First-principles data

We ran PBEsol on rescaled r²SCAN geometries on a freestanding 1.86 nm thick membrane with (111) surface orientation, made of cubic copper (Fm-3m, cubic) (9-atomic-layer slab, ordered N adsorption on the top side at a coverage of 9 × 10¹⁴ atoms/cm², conduction along [10-1] at 300 K) (remark: not checked against measurements) and found that its ballistic conductance per width (Fermi level shifted by -0.2 eV) is 18.7 G₀/nm, its ballistic conductance per width (Fermi level shifted by -0.1 eV) is 18.8 G₀/nm, its ballistic conductance per width (Fermi level shifted by +0.1 eV) is 19.1 G₀/nm and its ballistic conductance per width (Fermi level shifted by +0.2 eV) is 18.9 G₀/nm. When H atom loss from gaseous TaH2 to form TaH is calculated with PBE0-D3(BJ)//ωB97X-D3(BJ) (remark: not checked against measurements; a ground state's spin is unsure), the bond dissociation energy at 0 K is 2.96 eV. When InEt3 adsorbed on hydroxylated wurtzite ZnO(0001), with 5.6 bridging OH per nm² (undissociated, 0.92 molecules/nm²) is calculated with RPBE-D3//r²SCAN+rVV10 (remark: not checked against measurements; the slab has an unscreened polarization field; at best metastable, as a reacted form is lower in r2SCAN+rVV10; a bond of the surface opens), the adsorption energy (negative if bound) is -1.83 eV. We ran scalar-relativistic CCSD(T) on the isolated neutral Ge–Nb diatomic system (vs. Ecm, classical scattering on the repulsive part of V(r), lowest state found) (remark: not checked against measurements) and found that its momentum-transfer cross section (at 100 eV) is 4.37 Å², its momentum-transfer cross section (at 300 eV) is 2.70 Å², its momentum-transfer cross section (at 1000 eV) is 1.45 Å² and its momentum-transfer cross section (at 3000 eV) is 0.784 Å². When an In atom (with a share of the trapped electrons; neighbours O at 2.08, 2.15, 2.16, 2.23 and 2.30 Å; nearest metal In at 2.72 Å; 5.31 Å from the defect) at interstitial H (charge -1; as a hydroxyl; nearest metals Ga at 2.4 Å, In at 2.5 Å, In at 2.8 Å, Ga at 2.9 Å and Ga at 3.0 Å) in amorphous indium gallium oxide with an atomic In:Ga ratio of 1:2 is calculated with r²SCAN ΔSCF (remark: not checked against measurements; a learned potential made the glass; it may ionize in a larger cell; metals trap two of the electrons, and in HSE06 such forms are almost never as stable as charge +1; without the cell's charged background, about 0.2 eV higher per unit of positive charge), the core-level In 3d binding-energy shift (relative to its element's mean in the defect-free film) is -0.91 eV. When the gas-phase silylation SiH(N(CH3)2)3 + SiH4 → CH3N(CH3)Si(N(CH3)2)(SiH3)N(CH3)CH3 + H2 is calculated with transition-state theory with Eckart tunneling on PW6B95-D3(BJ)//ωB97X-D3(BJ) (remark: not checked against measurements), the log10 of the rate constant in cm³ molecule⁻¹ s⁻¹ (100 °C, high-pressure limit) is -50.7, the log10 of the rate constant in cm³ molecule⁻¹ s⁻¹ (200 °C, high-pressure limit) is -43.1, the log10 of the rate constant in cm³ molecule⁻¹ s⁻¹ (300 °C, high-pressure limit) is -38.0 and the log10 of the rate constant in cm³ molecule⁻¹ s⁻¹ (400 °C, high-pressure limit) is -34.3. We ran r²SCAN+rVV10//rev-vdW-DF2 on the reaction Ni(dmap)2* → Ni(CH3N(CH3)CH2C(CH3)O)(dmap)* + H* on Si-terminated NiSi2(111) (dmap: 1-dimethylamino-2-propoxide) (remark: this method puts whole depositions too far uphill) and found that its reaction energy (each species adsorbed separately) is -1.64 eV. When H_i point defect near the interface of a-HfO2 on a-SiO2 (z = 0.5 Å into a-SiO2 (z = 0 at interface 2), nearest bonded atoms 1 O at q = +1 and 1 Si at q = -1, εF = ε_VBM of a-HfO2, μ set by molecular H2) is calculated with HSE06 (remark: one site in one model; the H stays a proton, with its electrons on the stack's own atoms; not checked against measurements), the formation energy (charge 0) is 2.09 eV. When the reaction CH2CH* + O* → CH2C* + OH* on Ir(111) is calculated with harmonic transition-state theory on optB88-vdW//rev-vdW-DF2 (remark: the same calculation in rev-vdW-DF2 missed its lab check on barriers), the log10 of the forward rate constant in s⁻¹ (200 °C, per site at unit coverages) is 0.7, the log10 of the forward rate constant in s⁻¹ (300 °C, per site at unit coverages) is 2.9, the log10 of the forward rate constant in s⁻¹ (400 °C, per site at unit coverages) is 4.5 and the log10 of the backward rate constant in s⁻¹ (300 °C, per site at unit coverages) is 1.5. When the reaction HfCl4 → HfCl3* + Cl* on amorphous Al2O3 with 7.2 F per nm² (1.11 nm² cell) is calculated with ωB97M-V//r²SCAN+rVV10 (remark: r2SCAN+rVV10 missed its lab check on barriers; an unconfirmed saddle; includes a rearrangement of the surface; one patch of a glass that a learned potential made; the slab has a lower form), the activation barrier (from the adsorbed state) is 0.23 eV. We ran HSE06 on r²SCAN geometries on a Zn atom (neighbours O at 1.95, 1.98 and 2.04 Å; H at 1.69 Å; nearest metal Zn at 2.74 Å; 1.69 Å from the defect) at interstitial H (charge 0; as H on metal; nearest metals Zn at 1.7 Å, Zn at 1.7 Å, Ga at 2.9 Å, Zn at 3.0 Å and Zn at 3.1 Å) in amorphous gallium zinc oxide with an atomic Ga:Zn ratio of 1:5 (remark: a learned potential made the glass; the structure isn't a minimum in HSE06; the isotropic part lacks core polarization; this form is never the stable one in HSE06) and found that its isotropic ⁶⁷Zn hyperfine coupling is 7.2 MHz, its principal ⁶⁷Zn hyperfine value (smallest in size) is -0.1 MHz, its principal ⁶⁷Zn hyperfine value (middle in size) is -1.9 MHz and its principal ⁶⁷Zn hyperfine value (largest in size) is 23.7 MHz. When CH3CH(CH3)CH3 adsorbed on Al-terminated θ-CuAl2(001) is calculated with r²SCAN+rVV10//rev-vdW-DF2 (remark: the same calculation in rev-vdW-DF2 missed its lab check on binding energies), the harmonic free energy of adsorption at 10 Pa (200 °C) is 0.75 eV, the harmonic free energy of adsorption at 10 Pa (300 °C) is 0.96 eV and the harmonic free energy of adsorption at 10 Pa (400 °C) is 1.17 eV.